| Compound | Symmetry | Case | Theory | Remark | Result |
|---|---|---|---|---|---|
| Ca2IBr3 | R-3m | - | r²SCAN+rVV10 | - | minimum Ca–Br interatomic distance 2.89 Å; minimum Ca–I interatomic distance 3.11 Å |
| RuPS | P21/c | F substitutional on S, under the most favorable growth conditions for the defect | r²SCAN with HSE06 band edges | - | energy of formation for net charge +1 with the electron chemical potential at the VBM 1.56 eV; energy of formation for net charge 0 with the electron chemical potential at the VBM 2.17 eV; energy of formation for net charge -1 with the electron chemical potential at the VBM 3.12 eV |
| Cs3Tb2DyS6 | C2/m | Mg substitutional on Dy, under the most favorable growth conditions for the defect | r²SCAN+rVV10 with HSE06 band edges | further charges may be stable | energy of formation for net charge +1 with the electron chemical potential at the VBM 1.01 eV; energy of formation for net charge 0 with the electron chemical potential at the VBM 1.52 eV; energy of formation for net charge -1 with the electron chemical potential at the VBM 2.16 eV |
| Ga2Al2As2O9 | Pbam | vanadium substitutional on As | r²SCAN with HSE06 band edges | - | (+/2+) level relative to the valence band maximum 0.69 eV; (+/2+) level's depth below the conduction band minimum 4.30 eV; (0/+) level relative to the valence band maximum 1.77 eV; (0/+) level's depth below the conduction band minimum 3.23 eV; (-/0) level relative to the valence band maximum 3.70 eV; (-/0) level's depth below the conduction band minimum 1.30 eV |